otherwise adsorbate-free AlSb(110) surface, reaction CH3* + H* → CH4(g) (recombinative desorption) at two top atoms that face each other across a trough (Al-CH3 and Sb-H), 1.61 nm² cell; ωB97M-V//r²SCAN+rVV10 (remark: r2SCAN+rVV10 missed its lab check on barriers); activation barrier: 1.36 eV; reverse barrier (from the adsorbed products): 2.04 eV
clean (111) surface of Pd, reaction WCl5 → WCl4* + Cl* (dissociative adsorption), 1.05 nm² cell; r²SCAN+rVV10 (remark: this method missed its lab check on barriers; its electronic state is in doubt; r2SCAN+rVV10's magnetism here may be an artefact); activation barrier (from the adsorbed state): 0.18 eV; transition-state energy (relative to the separated reactants): -3.44 eV; reverse barrier: 0.02 eV
α-cristobalite SiO2(101) at a hydroxyl coverage of 4.9 nm⁻² (one OH per silanol Si), reaction Ge-O-H* + SiH(NMe2)3 → Ge-O-SiH(NMe2)2* + HNMe2 (next cycle's ligand exchange; following O-H* + GeCl4 → O-GeCl3* + HCl and then O-GeCl3* + H2O → O-GeCl2(OH)* + HCl and then O-GeCl2(OH)* + H2O → O-GeCl(OH)2* + HCl and then O-GeCl(OH)2* + H2O → O-Ge(OH)3* + HCl; the grafted Ge is bonded to one O of the surface), 1.63 nm² cell; HSE06-D3(BJ)//r²SCAN+rVV10 (remark: r2SCAN+rVV10 missed its lab check on barriers; a higher saddle may lie on the way; a lower path may exist); activation barrier (from the adsorbed state): 0.76 eV; transition-state energy (relative to the separated reactants): -0.43 eV; reverse barrier (from the adsorbed products): 1.14 eV; overall barrier (largest rise from any state to a later one, desorption included): 0.76 eV
LiF (100) surface, ligand transfer F* + HI → I* + HF, which hands I to a top Li atom (originally bonded to 5 F), 1.18 nm² cell; r²SCAN+rVV10 (remark: this method missed its lab check on barriers; no saddle was found; the ligand ends on another atom); activation barrier (from the adsorbed state): 0.74 eV
bare monoclinic HfO2(-111), ligand transfer O* + TaF5 → O-TaF4* + F*, which hands F to a top Hf atom (originally bonded to 6 O), 1.31 nm² cell; RPBE//r²SCAN+rVV10 (remark: not checked against measurements; a higher saddle may lie on the way); activation barrier (from the adsorbed state): 1.06 eV; transition-state energy (relative to the separated reactants): -0.74 eV; reverse barrier: 0.52 eV
glassy MgSiO3, reaction Mg-O + NH3 → Mg-NH2 + H-O of one molecule with one Mg-O bond, at one 2.19 Å bond picked as typical, with the attacked Mg bonded to 6 O, and the leaving O to 1 Si and 3 Mg at angles of 90°, 90° and 99° to the bond; r²SCAN+rVV10 (remark: barely checked against measurements; a learned potential made the glass; other bonds change too; probably about 0.2 eV too low, to judge by coupled cluster on molecules; the search is unsure in glasses with a metal; includes the molecule's move from another atom, where it may react more easily; leaves out any barrier to the bond's final parting; a higher saddle may lie on the way); activation barrier (from the molecule's lowest state beside the bond): 2.90 eV
bare Ta(110), reaction Co(C5H5)(CO)* → Co(C5H5)* + CO* (further dissociation; following CoCp(CO)2 → Co(C5H5)(CO)* + CO*; the grafted Co is bonded to four Ta of the surface), 1.23 nm² cell; rev-vdW-DF2//r²SCAN+rVV10 (remark: not checked against measurements; a structure isn't fully relaxed; its electronic state is in doubt; the saddle may be that of another motion); activation barrier: 0.91 eV; reverse barrier: 0.99 eV
Ge(111) capped by a monolayer of H, one on each topmost Ge, etch step (*Ge)3Ge(NH2) + HCl(g) → (*Ge)2GeCl(NH2) + *GeH (HCl breaking the Ge-Ge back bond), 1.25 nm² cell; ωB97M-V//r²SCAN+rVV10 (remark: r2SCAN+rVV10 missed its lab check on barriers; a higher saddle may lie on the way); activation barrier (from the adsorbed state): 2.16 eV; transition-state energy (relative to the separated reactants): 1.53 eV; reverse barrier: 1.29 eV
clean (0001) surface of Co, reaction Ti(NMe2)4 → Ti(NMe2)3* + NMe2* (dissociative adsorption), 0.84 nm² cell; RPBE//r²SCAN+rVV10 (remark: r2SCAN+rVV10 missed its lab check on barriers; crowded by its periodic images); activation barrier (from the adsorbed state): 0.27 eV; transition-state energy (relative to the separated reactants): 1.73 eV; reverse barrier: 0.24 eV; overall barrier (largest rise from any state to a later one): 1.73 eV
hydroxylated β-Ga2O3(010) with 5.8 terminal and 5.8 bridging OH/nm², reaction O-H* + O-ZnEt* → (O)2Zn* + C2H6 (later ligand exchange; following O-H* + ZnEt2 → O-ZnEt* + C2H6; the grafted Zn is bonded to one O and two OH of the surface), 1.37 nm² cell; HSE06-D3(BJ)//r²SCAN+rVV10 (remark: r2SCAN+rVV10 missed its lab check on barriers; a higher saddle may lie on the way); activation barrier: 1.32 eV; reverse barrier (from the adsorbed products): 1.67 eV
LaF3 (0001) surface, ligand transfer F* + HBr → Br* + HF, which hands Br to a top La atom (originally bonded to 9 F), 1.33 nm² cell; RPBE//r²SCAN+rVV10 (remark: r2SCAN+rVV10 missed its lab check on barriers; a lower path may exist); activation barrier (from the adsorbed state): 0.18 eV; transition-state energy (relative to the separated reactants): 0.19 eV; reverse barrier (from the adsorbed products): 0.34 eV
monolayer WSe2, etch step Cl2(g) → Cl (held as an anion, near the surface but with no covalent bond to it) + Cl (on 1 Se) (Cl2 breaking its Cl-Cl bond), 1.51 nm² cell; r²SCAN+rVV10 (remark: not checked against measurements); activation barrier (from the adsorbed state): 1.17 eV; transition-state energy (relative to the separated reactants): 0.89 eV; reverse barrier: 0.20 eV
H-terminated 3C-SiC(001)-(2×1), reaction SiH4(g) + H* → SiH3* + H2(g) (exchange with a surface group; the molecule's Si atom gives one of its own H atoms to the leaving group, and takes the surface's) at a surface Si atom, 1.52 nm² cell; rev-vdW-DF2//r²SCAN+rVV10 (remark: not checked against measurements); activation barrier (from the adsorbed state): 2.24 eV; transition-state energy (relative to the separated reactants): 2.07 eV; reverse barrier (from the adsorbed products): 2.03 eV; overall barrier (largest rise from any state to a later one, desorption included): 2.24 eV
glassy ZrSiO4, reaction Si-O + NH3 → Si-NH2 + H-O of one molecule with one Si-O bond, at the bond with the lowest transition state found; rev-vdW-DF2 on r²SCAN+rVV10 geometries (remark: barely checked against measurements; a learned potential made the glass; probably about 0.2 eV too low, to judge by coupled cluster on molecules; the search is unsure in glasses with a metal; a higher saddle may lie on the way; includes the molecule's move from another atom, where it may react more easily); activation barrier (from the molecule's lowest state beside the bond): 1.28 eV
otherwise adsorbate-free InP(110) surface, reaction AsH3(g) + CH3* → AsH2* + CH4(g) (exchange with a surface group; the molecule's H atom bonds to the surface group's C atom, and the rest of the molecule stays on the surface) at a surface In atom, a neighbouring P bears H, 1.47 nm² cell; ωB97M-V//r²SCAN+rVV10 (remark: not checked against measurements); activation barrier (from the adsorbed state): 1.12 eV; transition-state energy (relative to the separated reactants): 0.38 eV; reverse barrier (from the adsorbed products): 1.76 eV
(100) surface of Si0.5Ge0.5 in the 2×1 reconstruction with one H at each end of every dimer, etch step (*Ge)2(*SiH)Ge• + NF3(g) → (*Ge)2(*SiH)GeF + NF2(g) (the dangling bond taking F from NF3), 1.22 nm² cell; r²SCAN+rVV10 (remark: this method missed its lab check on barriers; one random arrangement of the alloy; semilocal DFT tends to lower or remove radicals' barriers); activation barrier (from the adsorbed state): 0.16 eV; transition-state energy (relative to the separated reactants): -0.01 eV; reverse barrier (from the adsorbed products): 2.49 eV; overall barrier (largest rise from any state to a later one, desorption included): 0.21 eV
fluorinated wurtzite ZnO(10-10) with 11.9 F/nm², ligand transfer F* + Htfac → tfac* + HF (tfac = trifluoroacetylacetonate), which hands tfac to a top Zn atom (originally bonded to 4 F and 1 O), 1.34 nm² cell; HSE06-D3(BJ)//r²SCAN+rVV10 (remark: r2SCAN+rVV10 missed its lab check on barriers; a higher saddle may lie on the way; the barrier may be largely the molecule's release from another site; the surface is metastable, as it has a lower form); activation barrier (from the adsorbed state): 0.48 eV; transition-state energy (relative to the separated reactants): -0.33 eV; reverse barrier (from the adsorbed products): 0.26 eV; overall barrier (largest rise from any state to a later one, desorption included): 0.48 eV
β-Si3N4(0001) slab capped with 6.0 NH2/nm² and 6.0 NH/nm², etch step (*N)2(*NH)Hf(NH2) + HCl(g) → (*N)2(*NH)HfCl + NH3(g) (HCl replacing NH2; Hf in place of the reacting Si atom; the site also has a dative bond to *NH), 1.50 nm² cell; HSE06-D3(BJ)//r²SCAN+rVV10 (remark: r2SCAN+rVV10 missed its lab check on barriers; a barrierless path may exist; a higher saddle may lie on the way; the saddle covers only a later part of the step; the saddle may be that of another motion); activation barrier (from the start of the path): 0.34 eV; transition-state energy (relative to the separated reactants): -1.59 eV; overall barrier (largest rise from any state to a later one, desorption included): 0.45 eV
a-Ta2O5 (4.7 OH/nm²), reaction O-AlMe2* + H2O → O-AlMe(OH)* + CH4 (co-reactant's ligand exchange; following O-H* + AlMe3 → O-AlMe2* + CH4; the grafted Al is bonded to one O and one OH of the surface), 1.27 nm² cell; r²SCAN+rVV10 (remark: this method missed its lab check on barriers; a lower path may exist; one patch of a glass that a learned potential made); activation barrier (from the adsorbed state): 1.04 eV; transition-state energy (relative to the separated reactants): 0.01 eV; reverse barrier (from an intermediate): 1.74 eV
ZrF4 in the amorphous phase, ligand transfer F* + SiHCl(CH3)2 → Cl* + SiHF(CH3)2, which hands Cl to a top Zr atom (originally bonded to 6 F), 1.39 nm² cell; RPBE//r²SCAN+rVV10 (remark: r2SCAN+rVV10 missed its lab check on barriers; one site of one small amorphous model); activation barrier (from the adsorbed state): 0.50 eV; transition-state energy (relative to the separated reactants): 0.93 eV; reverse barrier (from the adsorbed products): 0.65 eV; overall barrier (largest rise from any state to a later one, desorption included): 0.93 eV
clean β-Mo2N(001), etch step *NH + HBr(g) → Br (on 3 Mo) + *NH-H (HBr splitting its H-Br bond; once the site has reacted with 1 HBr), 1.44 nm² cell; r²SCAN+rVV10 (remark: not checked against measurements; a barrierless path may exist; a higher saddle may lie on the way; a lower path may exist; r2SCAN+rVV10's magnetism here may be an artefact; the saddle covers only a later part of the step; the surface is metastable, as it has a lower form); activation barrier (from the start of the path): 1.45 eV; transition-state energy (relative to the separated reactants): -1.53 eV
hydrogen-passivated germanium (001) surface with 2×1 periodicity, reaction Ge2H6(g) + H* → GeH3* + GeH4(g) (exchange with a surface group; the molecule's Ge atom gives one of its own H atoms to the leaving group, and takes the surface's) at a surface Sn atom next to Ge, 2.56 nm² cell; HSE06-D3(BJ)//r²SCAN+rVV10 (remark: not checked against measurements; a lower path may exist); activation barrier (from the adsorbed state): 1.69 eV; transition-state energy (relative to the separated reactants): 1.15 eV; overall barrier (largest rise from any state to a later one, desorption included): 1.69 eV
glassy GeSe, reaction Ge-Ge + NH3 → Ge-NH2 + H-Ge of one molecule with one Ge-Ge bond, mean over 3 typical bonds; rev-vdW-DF2 on r²SCAN+rVV10 geometries (remark: barely checked against measurements; a learned potential made the glass; probably about 0.2 eV too low, to judge by coupled cluster on molecules; many such bonds gave no path; at some sites the attacked bond doesn't fully break; at some sites it includes the molecule's move from another atom, where it may react more easily); activation barrier (from the molecule's lowest state beside the bond): 1.98 eV
bare Si(111)-(2×2) with adatoms and rest atoms, etch step SF6(g) → 2 F (each on 1 Si) + SF4 (near the surface, with no covalent bond to it), with the surface's Si-Si parted (SF6 breaking its S-F bond), 1.54 nm² cell; RPBE//r²SCAN+rVV10 (remark: not checked against measurements); activation barrier (from the adsorbed state): 0.21 eV; transition-state energy (relative to the separated reactants): 0.34 eV; reverse barrier: 4.44 eV; overall barrier (largest rise from any state to a later one): 0.34 eV